DFT results

HSE06 run on barium fluorosilicate(11-20) surface (R-3m), d_slab = 7.2 Å finished: average nearest-neighbor distance ⟨dNN⟩ = 1.826 Å, z_max − z_min of the slab's atomic positions = 6.038 Å, shortest interatomic distance = 1.657 Å
r2SCAN run on Ga₂AuPt₂(100) surface (P4/mbm), d_slab = 3.7 Å finished: average nearest-neighbor distance ⟨dNN⟩ = 2.589 Å, z_max − z_min of the slab's atomic positions = 2.140 Å, shortest interatomic distance = 2.563 Å
HSE06 run on rubidium calcium chloride(11-20) surface (R3c), d_slab = 15.1 Å finished: average nearest-neighbor distance ⟨dNN⟩ = 2.803 Å, z_max − z_min of the slab's atomic positions = 14.04 Å, shortest interatomic distance = 2.600 Å
PBEsol run on Eu2PBr (R-3m), (10-10) surface, 4.9 Å film finished: average nearest-neighbor distance ⟨dNN⟩ = 2.850 Å, z_max − z_min of the slab's atomic positions = 6.345 Å, shortest interatomic distance = 2.732 Å
r2SCAN run on ZnIn4P4S (R3m), (11-20) surface, 8.2 Å film finished: average nearest-neighbor distance ⟨dNN⟩ = 2.451 Å, z_max − z_min of the slab's atomic positions = 6.839 Å, shortest interatomic distance = 2.282 Å
r2SCAN run on In₃Au₂(0001) surface (P6₃/mmc), d_slab = 6.6 Å finished: average nearest-neighbor distance ⟨dNN⟩ = 2.777 Å, z_max − z_min of the slab's atomic positions = 4.550 Å, shortest interatomic distance = 2.734 Å
PBEsol run on CaAuZn2, (010) film, about 10 Å thick (on the ordered crystal's own axes), with Sr for the outermost Ca finished: average nearest-neighbor distance ⟨dNN⟩ = 2.671 Å, thickness between the outermost atoms = 8.695 Å, nearest-neighbour distance from a substitution site to the rest of the slab = 3.135 Å
HSE06 run on ordered Ga₀.₆Al₀.₄P(100) surface (C2), d_slab = 12.9 Å finished: average nearest-neighbor distance ⟨dNN⟩ = 2.353 Å, z_max − z_min of the slab's atomic positions = 12.50 Å, shortest interatomic distance = 2.275 Å
r2SCAN run on AlRu₃Ti₂(110) surface (P4/mmm), d_slab = 8.6 Å finished: average nearest-neighbor distance ⟨dNN⟩ = 2.574 Å, z_max − z_min of the slab's atomic positions = 6.441 Å, shortest interatomic distance = 2.535 Å
r2SCAN run on RhLaMgGe₂(100) surface (I-4m2), d_slab = 12.5 Å finished: average nearest-neighbor distance ⟨dNN⟩ = 2.649 Å, z_max − z_min of the slab's atomic positions = 10.81 Å, shortest interatomic distance = 2.464 Å
r2SCAN run on WTaO₄(100) surface (Pmn2₁), d_slab = 6.9 Å finished: average nearest-neighbor distance ⟨dNN⟩ = 1.927 Å, z_max − z_min of the slab's atomic positions = 5.648 Å, shortest interatomic distance = 1.845 Å
PBEsol run on SnNiSb₂(11-20) surface (P3m1), d_slab = 4.1 Å finished: average nearest-neighbor distance ⟨dNN⟩ = 2.512 Å, z_max − z_min of the slab's atomic positions = 3.337 Å, shortest interatomic distance = 2.449 Å
r2SCAN run on NiZrSi(001) surface (I4/mmm), d_slab = 12.9 Å finished: average nearest-neighbor distance ⟨dNN⟩ = 2.483 Å, z_max − z_min of the slab's atomic positions = 10.49 Å, shortest interatomic distance = 2.354 Å
r2SCAN run on LaRhIn2 (Cmcm), (001) surface, 15.8 Å film finished: average nearest-neighbor distance ⟨dNN⟩ = 2.727 Å, z_max − z_min of the slab's atomic positions = 14.99 Å, shortest interatomic distance = 2.642 Å
HSE06 run on Ga5PAs3Sb (Cm), (010) surface, 8.1 Å film finished: average nearest-neighbor distance ⟨dNN⟩ = 2.424 Å, z_max − z_min of the slab's atomic positions = 6.969 Å, shortest interatomic distance = 2.331 Å
HSE06 run on ordered Sc₀.₂In₀.₈N(010) surface (Cm), d_slab = 7.0 Å finished: average nearest-neighbor distance ⟨dNN⟩ = 2.072 Å, z_max − z_min of the slab's atomic positions = 5.390 Å, shortest interatomic distance = 1.980 Å
PBEsol run on Ni₅Co₆Fe(001) surface (Immm), d_slab = 5.2 Å finished: average nearest-neighbor distance ⟨dNN⟩ = 2.407 Å, z_max − z_min of the slab's atomic positions = 3.372 Å, shortest interatomic distance = 2.401 Å
r2SCAN run on AuPdPt₄(101) surface (P4/mmm), d_slab = 10.8 Å finished: average nearest-neighbor distance ⟨dNN⟩ = 2.668 Å, z_max − z_min of the slab's atomic positions = 9.666 Å, shortest interatomic distance = 2.570 Å
r2SCAN run on Au2Cu3InSn6 (P-3m1), (10-10) surface, 11.2 Å film finished: average nearest-neighbor distance ⟨dNN⟩ = 2.666 Å, z_max − z_min of the slab's atomic positions = 10.08 Å, shortest interatomic distance = 2.598 Å
r2SCAN run on YNi4GaAl2 (R-3m), (10-10) surface, 3.5 Å film finished: average nearest-neighbor distance ⟨dNN⟩ = 2.365 Å, z_max − z_min of the slab's atomic positions = 3.387 Å, shortest interatomic distance = 2.213 Å
r2SCAN run on CuAg₈(0001) surface (R-3), d_slab = 20.8 Å finished: average nearest-neighbor distance ⟨dNN⟩ = 2.822 Å, z_max − z_min of the slab's atomic positions = 18.56 Å, shortest interatomic distance = 2.809 Å
r2SCAN run on In₂IrBa(110) surface (Cmcm), d_slab = 8.2 Å finished: average nearest-neighbor distance ⟨dNN⟩ = 2.800 Å, z_max − z_min of the slab's atomic positions = 6.626 Å, shortest interatomic distance = 2.665 Å
PBEsol run on TiZn3, (0001) film, about 8 Å thick, with Ag for the outermost Zn finished: average nearest-neighbor distance ⟨dNN⟩ = 2.698 Å, thickness between the outermost atoms = 6.687 Å, nearest-neighbour distance from a substitution site to the rest of the slab = 2.771 Å
r2SCAN run on Ti2MoSb (P4/mmm), (110) surface, 4.8 Å film finished: average nearest-neighbor distance ⟨dNN⟩ = 2.595 Å, z_max − z_min of the slab's atomic positions = 3.276 Å, shortest interatomic distance = 2.479 Å